Compound & Case & Functional & Remark & Result \\
\hline
Ga2O3 in the amorphous phase & O atom (bonded to 3 Ga; 3.15 Å from the defect) at interstitial H (charge -1; as a hydroxyl; nearest metals Ga at 2.4 Å, Ga at 2.4 Å, Ga at 2.9 Å, Ga at 3.3 Å and Ga at 3.4 Å) & DFT (r2SCAN) & such values missed their lab check; a learned potential made the glass; metals trap two of the electrons; includes a lasting rearrangement of the glass & ¹⁷O C_Q 5.71 MHz; η (EFG) 0.50 \\
amorphous mixed oxide of indium, gallium and zinc in the atomic proportions 5:1:6 & O atom (bonded to 1 In and 3 Zn; 3.00 Å from the defect) at an O vacancy (charge 0; the missing O was bonded to 4 Zn; nearest metals Zn at 1.5 Å, Zn at 1.6 Å, Zn at 1.7 Å, Zn at 2.9 Å and Zn at 3.2 Å) & LAK on r²SCAN geometries & such values missed their lab check; a learned potential made the glass & ¹⁷O C_Q -1.62 MHz \\
amorphous In-Ga-Zn oxide (In:Ga:Zn = 1:3:6) & O atom (bonded to 2 Ga and 1 Zn; to 1 Ga and 2 Zn without the defect; 2.37 Å from the defect) at an O vacancy (charge +2; the missing O was bonded to 1 Ga and 3 Zn; nearest metals Zn at 1.7 Å, Ga at 2.3 Å, Ga at 2.6 Å, Zn at 2.8 Å and Zn at 2.8 Å) & HSE06 on r²SCAN geometries & such values missed their lab check; a learned potential made the glass; includes a lasting rearrangement of the glass & ¹⁷O C_Q 5.13 MHz \\
amorphous ternary oxide containing indium and zinc in a mole ratio of 2 to 1 & O atom (bonded to 3 In and 1 Zn at 1.96 to 2.44 Å), pristine, quenched model 3 & r²SCAN with semicore states & such values missed their lab check; a learned potential made the glass; the sign means little, as η is near 1 & ¹⁷O C_Q -3.14 MHz \\
amorphous In-Ga-Zn oxide (In:Ga:Zn = 3:1:1) & O atom (bonded to 2 In, 1 Ga and 1 Zn; 3.99 Å from the defect) at interstitial H (charge -1; as H on metal; nearest metals In at 1.8 Å, In at 2.0 Å, Ga at 3.2 Å, Zn at 3.3 Å and Ga at 3.5 Å) & DFT (r2SCAN) & such values missed their lab check; a learned potential made the glass; usually not the lowest form at this charge & ¹⁷O C_Q 2.48 MHz; η (EFG) 0.61 \\
amorphous ternary oxide containing indium and gallium in a mole ratio of 1 to 1 & O atom (bonded to 1 In and 2 Ga; to 2 In and 2 Ga without the defect; 3.06 Å from the defect) at interstitial H (charge +1; as a hydroxyl; nearest metals In at 2.5 Å, Ga at 2.7 Å, In at 2.7 Å, In at 2.8 Å and Ga at 2.9 Å) & HSE06 on r²SCAN geometries & such values missed their lab check; a learned potential made the glass & ¹⁷O C_Q 3.52 MHz \\
amorphous In-Ga oxide (In:Ga = 2:1) & O atom (bonded to 1 In and 2 Ga at 1.83 to 2.15 Å) (the higher in coupling of 2 such), defect-free, quenched sample 7 & LAK on r²SCAN geometries & such values missed their lab check; a learned potential made the glass & ¹⁷O C_Q 4.60 MHz \\
amorphous ternary oxide containing gallium and zinc in a mole ratio of 1 to 1 & O atom (bonded to 3 Ga and 1 Zn at 1.85 to 2.18 Å), pristine, quenched model 5 & r²SCAN with semicore states & such values missed their lab check; a learned potential made the glass & ¹⁷O C_Q 3.17 MHz \\